Computed values

| formula | case | theory | remark | adsorbate-induced vacuum level shift relative to the adsorbate-free surface [eV] |
|---|---|---|---|---|
| low-cristobalite SiO₂ (101) facet carrying trimethylsilyloxy groups at 2.4/nm² and OH at 2.4/nm² | intact adsorbed ClF3, adsorbed at an areal density of 0.61/nm² | r2SCAN on r2SCAN+rVV10 geometries | one of several forms of this termination; at best metastable, as a reacted form is lower | 0.18 |
| fluorinated monoclinic HfO₂(001) surface with 7.6 bridging F atoms per nm² | intact adsorbed AlCl3, adsorbed at an areal density of 0.95/nm² | r2SCAN on r2SCAN+rVV10 geometries | one of several forms of this termination; the surface is metastable, as it has a lower form | 0.57 |